Task: estimate the r2SCAN meta-GGA result for IrNb14Ta (Cmmm).
Answer: volume-normalized absorption cross section of a small nanosphere in water (400–700 nm) 13 μm²/μm³ and volume-normalized absorption cross section of a small nanosphere in water (700–1350 nm) 3.7 μm²/μm³

Task: estimate the r2SCAN meta-GGA result for AsGePZn (R3m).
Answer: volume-normalized absorption cross section of a small nanosphere in water (400–700 nm) 5.5 μm²/μm³ and volume-normalized absorption cross section of a small nanosphere in water (700–1350 nm) 2.1 μm²/μm³

Q: What does r2SCAN meta-GGA give for YTiIr2Ga (I-4m2)?
A: The volume-normalized absorption cross section of a small nanosphere in water (400–700 nm) is 12 μm²/μm³ and the volume-normalized absorption cross section of a small nanosphere in water (700–1350 nm) is 6.4 μm²/μm³.

Task: estimate the r2SCAN meta-GGA result for Cu4P5Y2 (I4/mmm).
Answer: volume-normalized absorption cross section of a small nanosphere in water (400–700 nm) 20 μm²/μm³ and volume-normalized absorption cross section of a small nanosphere in water (700–1350 nm) 6.8 μm²/μm³

Task: estimate the r2SCAN meta-GGA result for Ti3NbN (C2/m).
Answer: volume-normalized absorption cross section of a small nanosphere in water (400–700 nm) 14 μm²/μm³ and volume-normalized absorption cross section of a small nanosphere in water (700–1350 nm) 4.5 μm²/μm³

Task: estimate the r2SCAN meta-GGA result for InRu2Ta (P4/mmm).
Answer: volume-normalized absorption cross section of a small nanosphere in water (400–700 nm) 7.3 μm²/μm³ and volume-normalized absorption cross section of a small nanosphere in water (700–1350 nm) 2.4 μm²/μm³

Q: What does r2SCAN meta-GGA give for PTeZr2 (P63/mmc)?
A: The volume-normalized absorption cross section of a small nanosphere in water (400–700 nm) is 18 μm²/μm³ and the volume-normalized absorption cross section of a small nanosphere in water (700–1350 nm) is 7.3 μm²/μm³.

Q: What does r2SCAN meta-GGA give for Ca3Au8Bi (R3m)?
A: The volume-normalized absorption cross section of a small nanosphere in water (400–700 nm) is 20 μm²/μm³ and the volume-normalized absorption cross section of a small nanosphere in water (700–1350 nm) is 4.1 μm²/μm³.

Task: estimate the r2SCAN meta-GGA result for As2NiZr2 (P63/mmc).
Answer: volume-normalized absorption cross section of a small nanosphere in water (400–700 nm) 15 μm²/μm³ and volume-normalized absorption cross section of a small nanosphere in water (700–1350 nm) 4.6 μm²/μm³

Task: estimate the r2SCAN meta-GGA result for As3S2Sc6Se (C2/m).
Answer: volume-normalized absorption cross section of a small nanosphere in water (400–700 nm) 13 μm²/μm³ and volume-normalized absorption cross section of a small nanosphere in water (700–1350 nm) 19 μm²/μm³

Task: estimate the r2SCAN meta-GGA result for CoSe2Te (C2/m).
Answer: volume-normalized absorption cross section of a small nanosphere in water (400–700 nm) 19 μm²/μm³ and volume-normalized absorption cross section of a small nanosphere in water (700–1350 nm) 6.0 μm²/μm³

Q: What does r2SCAN meta-GGA give for ordered Hf0.5Ti2.5Fe2 (P4/mmm)?
A: The volume-normalized absorption cross section of a small nanosphere in water (400–700 nm) is 7.9 μm²/μm³ and the volume-normalized absorption cross section of a small nanosphere in water (700–1350 nm) is 3.5 μm²/μm³.

Q: What does r2SCAN meta-GGA give for L12 Ag3Au (Pm-3m)?
A: The volume-normalized absorption cross section of a small nanosphere in water (400–700 nm) is 45 μm²/μm³ and the volume-normalized absorption cross section of a small nanosphere in water (700–1350 nm) is 0.59 μm²/μm³.

Q: What does r2SCAN meta-GGA give for IrNbZn2 (Pmmn)?
A: The volume-normalized absorption cross section of a small nanosphere in water (400–700 nm) is 12 μm²/μm³ and the volume-normalized absorption cross section of a small nanosphere in water (700–1350 nm) is 3.4 μm²/μm³.

Task: estimate the r2SCAN meta-GGA result for Mn2NdSi2 (I4/mmm).
Answer: volume-normalized absorption cross section of a small nanosphere in water (400–700 nm) 12 μm²/μm³ and volume-normalized absorption cross section of a small nanosphere in water (700–1350 nm) 4.6 μm²/μm³

Q: What does r2SCAN meta-GGA give for Al3CuHf2 (P63/mmc)?
A: The volume-normalized absorption cross section of a small nanosphere in water (400–700 nm) is 13 μm²/μm³ and the volume-normalized absorption cross section of a small nanosphere in water (700–1350 nm) is 5.1 μm²/μm³.

Q: What does r2SCAN meta-GGA give for Cu3MgZn3 (P63/m)?
A: The volume-normalized absorption cross section of a small nanosphere in water (400–700 nm) is 18 μm²/μm³ and the volume-normalized absorption cross section of a small nanosphere in water (700–1350 nm) is 1.7 μm²/μm³.

Task: estimate the r2SCAN meta-GGA result for CuHf3Ni2Zn3 (P-62m).
Answer: volume-normalized absorption cross section of a small nanosphere in water (400–700 nm) 13 μm²/μm³ and volume-normalized absorption cross section of a small nanosphere in water (700–1350 nm) 5.7 μm²/μm³

Task: estimate the r2SCAN meta-GGA result for BiIrS2 (R-3m).
Answer: volume-normalized absorption cross section of a small nanosphere in water (400–700 nm) 14 μm²/μm³ and volume-normalized absorption cross section of a small nanosphere in water (700–1350 nm) 8.9 μm²/μm³

Q: What does r2SCAN meta-GGA give for InLa2Zn (P4/mmm)?
A: The volume-normalized absorption cross section of a small nanosphere in water (400–700 nm) is 17 μm²/μm³ and the volume-normalized absorption cross section of a small nanosphere in water (700–1350 nm) is 4.4 μm²/μm³.

Task: estimate the r2SCAN meta-GGA result for Sc5RhAu4 (P4/mmm).
Answer: volume-normalized absorption cross section of a small nanosphere in water (400–700 nm) 26 μm²/μm³ and volume-normalized absorption cross section of a small nanosphere in water (700–1350 nm) 7.9 μm²/μm³

Q: What does r2SCAN meta-GGA give for Al6Ge2Ni (P-62m)?
A: The volume-normalized absorption cross section of a small nanosphere in water (400–700 nm) is 7.0 μm²/μm³ and the volume-normalized absorption cross section of a small nanosphere in water (700–1350 nm) is 3.0 μm²/μm³.

Task: estimate the r2SCAN meta-GGA result for Sn (Pm-3m).
Answer: volume-normalized absorption cross section of a small nanosphere in water (400–700 nm) 3.4 μm²/μm³ and volume-normalized absorption cross section of a small nanosphere in water (700–1350 nm) 0.63 μm²/μm³

Task: estimate the r2SCAN meta-GGA result for Ag3AlBa2Sn4 (P-4m2).
Answer: volume-normalized absorption cross section of a small nanosphere in water (400–700 nm) 15 μm²/μm³ and volume-normalized absorption cross section of a small nanosphere in water (700–1350 nm) 7.6 μm²/μm³

Q: What does r2SCAN meta-GGA give for ScNiPtAl (F-43m)?
A: The volume-normalized absorption cross section of a small nanosphere in water (400–700 nm) is 21 μm²/μm³ and the volume-normalized absorption cross section of a small nanosphere in water (700–1350 nm) is 6.1 μm²/μm³.

Task: estimate the r2SCAN meta-GGA result for La2Pd6SiB (R-3m).
Answer: volume-normalized absorption cross section of a small nanosphere in water (400–700 nm) 19 μm²/μm³ and volume-normalized absorption cross section of a small nanosphere in water (700–1350 nm) 7.0 μm²/μm³

Q: What does r2SCAN meta-GGA give for CoIrNiV (Pmmm)?
A: The volume-normalized absorption cross section of a small nanosphere in water (400–700 nm) is 6.9 μm²/μm³ and the volume-normalized absorption cross section of a small nanosphere in water (700–1350 nm) is 2.2 μm²/μm³.

Task: estimate the r2SCAN meta-GGA result for Ti2Ni3Si4 (Cmce).
Answer: volume-normalized absorption cross section of a small nanosphere in water (400–700 nm) 12 μm²/μm³ and volume-normalized absorption cross section of a small nanosphere in water (700–1350 nm) 5.0 μm²/μm³

Q: What does r2SCAN meta-GGA give for HfPd6Pt (P4/mmm)?
A: The volume-normalized absorption cross section of a small nanosphere in water (400–700 nm) is 12 μm²/μm³ and the volume-normalized absorption cross section of a small nanosphere in water (700–1350 nm) is 5.2 μm²/μm³.

Q: What does r2SCAN meta-GGA give for GaIn2Pd4Y (R-3m)?
A: The volume-normalized absorption cross section of a small nanosphere in water (400–700 nm) is 24 μm²/μm³ and the volume-normalized absorption cross section of a small nanosphere in water (700–1350 nm) is 5.4 μm²/μm³.

Task: estimate the r2SCAN meta-GGA result for MgInGaSn (F-43m).
Answer: volume-normalized absorption cross section of a small nanosphere in water (400–700 nm) 3.3 μm²/μm³ and volume-normalized absorption cross section of a small nanosphere in water (700–1350 nm) 0.79 μm²/μm³

Q: What does r2SCAN meta-GGA give for SrYMgIn (P4mm)?
A: The volume-normalized absorption cross section of a small nanosphere in water (400–700 nm) is 23 μm²/μm³ and the volume-normalized absorption cross section of a small nanosphere in water (700–1350 nm) is 6.0 μm²/μm³.